DFT results

Within r2SCAN+rVV10, polar Pca2₁ ZrO2 with cation-site fractions of 6.25% Ba and 6.25% W (stress-free, one quasi-random Zr28Ba2W2O64 cell, lowest unconstrained path found for polarization reversal in 32 formula units) is found to have a transition-state volume per cation of 35.18 Å3 and a calculated E_g (at the transition state) of 3.09 eV.

zinc blende AlN with Be on 8.33% of the cation sites and Ti on 8.33% of the cation sites (stress-free, one quasi-random Al40Be4Ti4N48 cell) was studied in r2SCAN+rVV10, where its cell volume normalized per cation site equals 20.68 Å3.

tetragonal (P42/nmc) HfO2 with Sr on 3.12% of the cation sites, compensating vacancies on 1.56% of the O sites and uncompensated vacancies on 3.12% of the O sites (stress-free, one quasi-random Hf31SrO61 cell) was studied in r2SCAN+rVV10 (remark: the tetragonal cell is distorted, and is tetragonal only on average), where its cell volume normalized per cation site equals 33.11 Å3.

wz-GaN:Zn,Zr with 8.33% Zn and 8.33% Zr as percentages of all cation sites ((0001) film at 0% biaxial strain, one quasi-random Ga40Zn4Zr4N48 cell, lowest unconstrained path found for polarization reversal in 48 formula units) was studied in r2SCAN+rVV10, where its transition-state volume per cation equals 23.80 Å3, its c/a ratio in the transition-state geometry equals 1.641 and its calculated E_g (at the transition state) equals 1.91 eV.

layered hexagonal (held flat) ZnS with Ca on 4.17% of the cation sites (stress-free, one quasi-random Zn46Ca2S48 cell) was studied in r2SCAN+rVV10, where its cell volume normalized per cation site equals 39.64 Å3 and its lattice parameter ratio c/a equals 1.469.

w-ZnO:Be with Be at 25% of cation sites ((0001) film at +2% biaxial strain, one quasi-random Zn36Be12O48 cell, uniform polarization reversal through the layered hexagonal structure) was studied in r2SCAN+rVV10, where its transition-state volume per cation equals 20.58 Å3, its c/a ratio in the transition-state geometry equals 1.520 and its calculated E_g (at the transition state) equals 2.16 eV.

antipolar orthorhombic (Pbca) Hf0.5Zr0.5O2 with Ce on 12.5% of the cation sites (clamped to the polar phase's (111) plane at 0% biaxial strain, in its own lowest orientation, one quasi-random Hf14Zr14Ce4O64 cell) was studied in r2SCAN+rVV10, where its cell volume normalized per cation site equals 34.38 Å3 and its mean of the two in-plane normal stresses (positive in tension) equals 1.2 GPa.

Within r2SCAN+rVV10, lithium and titanium co-doped AlN, rocksalt phase, at 2.08% and 4.17% of the cation sites, respectively (stress-free, one quasi-random Al45Ti2LiN48 cell) is found to have a cell volume normalized per cation site of 16.58 Å3.

polar Pca2₁ Hf0.5Zr0.5O2 with cation-site fractions of 3.12% Ba and 3.12% W (stress-free, one quasi-random Hf15Zr15BaWO64 cell, uniform polarization reversal with the polar and spacer layers swapping roles) was studied in r2SCAN+rVV10, where its transition-state volume per cation equals 34.32 Å3 and its calculated E_g (at the transition state) equals 3.16 eV.

Tb-doped polar orthorhombic ZrO2 (Pca2₁) with Tb on 6.25% of cation sites and charge-compensating vacancies on 1.56% of O sites (stress-free, one quasi-random Zr30Tb2O63 cell, uniform polarization reversal through the tetragonal structure) was studied in r2SCAN+rVV10 (remark: 4f levels left out), where its transition-state volume per cation equals 34.36 Å3 and its calculated E_g (at the transition state) equals 4.18 eV.

zinc blende ZnO co-doped with 25% Li and 25% B on the cation sites (stress-free, one quasi-random Zn24Li12B12O48 cell) was studied in r2SCAN+rVV10, where its cell volume normalized per cation site equals 19.84 Å3.

strontium and zirconium co-doped GaN, hexagonal BN-like polymorph with planarity enforced, 4.17% and 4.17% of cation sites respectively (stress-free, one quasi-random Ga44Sr2Zr2N48 cell) was studied in r2SCAN+rVV10, where its cell volume normalized per cation site equals 23.09 Å3 and its lattice parameter ratio c/a equals 1.406.

Within r2SCAN+rVV10, In-doped polar orthorhombic HfO2 (Pca2₁) with In on 6.25% of cation sites and charge-compensating vacancies on 1.56% of O sites ((111) film at +2% biaxial strain, one quasi-random Hf30In2O63 cell, uniform polarization reversal with oxygen crossing the cation planes, through Pbcm) is found to have a transition-state volume per cation of 33.64 Å3 and a calculated E_g (at the transition state) of 3.88 eV.

ZrO2:Gd,F (antipolar Pbca, Gd = 12.5% of cations, F = 6.25% of anions) (stress-free, one quasi-random Zr28Gd4O60F4 cell) was studied in r2SCAN+rVV10, where its cell volume normalized per cation site equals 34.72 Å3.

Within r2SCAN+rVV10, La-doped polar orthorhombic HfO2 (Pca2₁) with La on 6.25% of cation sites and charge-compensating vacancies on 1.56% of O sites ((111) film at +1% biaxial strain, one quasi-random Hf30La2O63 cell, uniform polarization reversal through the tetragonal structure) is found to have a transition-state volume per cation of 34.04 Å3 and a calculated E_g (at the transition state) of 3.92 eV.

Sc-doped polar orthorhombic Hf0.75Zr0.25O2 (Pca2₁) with Sc on 6.25% of cation sites and charge-compensating vacancies on 1.56% of O sites (stress-free, one quasi-random Hf23Zr7Sc2O63 cell, uniform polarization reversal through the tetragonal structure) was studied in r2SCAN+rVV10, where its transition-state volume per cation equals 33.24 Å3 and its calculated E_g (at the transition state) equals 4.52 eV.